Simulation summary

NpS2(0 0 1) in P4/nmm, No. 129, 14.9 Å film; DFT (LDA) (remark: doubtful: it includes the strain energy of another functional's geometry); surface energy 0.78 J/m²
Ti2MoCu in Fm-3m, (110) surface, 8.7 Å film; DFT-r2SCAN; mean distance to the nearest neighbour 2.601 Å; distance between the film's outermost nuclei 6.461 Å; shortest distance between two atoms 2.565 Å
rock salt hafnium carbide in Fm-3m, No. 225, point defect Sr_Hf, 1 in 16; DFT-r2SCAN; density of states within about 0.4 eV of the Fermi level 0.215 states/eV per atom
NaMgIrH6 in F-43m, No. 216, point defect V_H[0], 36-atom cell, from the pure elements; PET-OMat-S (machine-learned potential); formation energy 1.31 eV
NaPSe3 in P-1, No. 2, point defect V_Se[0] (site 1 of 3), 30-atom cell, from the pure elements; DFT-PBEsol; formation energy 0.97 eV
Sc6Sb5Se in C2/m, No. 12; DFT-r2SCAN; density of states within about 0.4 eV of the Fermi level 0.272 states/eV per atom
MnFe2Sn in R-3m, No. 166, point defect V_Sn[0], 32-atom cell, from the pure elements; DFT-PBEsol (remark: doubtful); formation energy 1.71 eV
Ti3V5Cr16 in P-43m, No. 215; SCAN+rVV10; density of states within about 0.4 eV of the Fermi level 0.866 states/eV per atom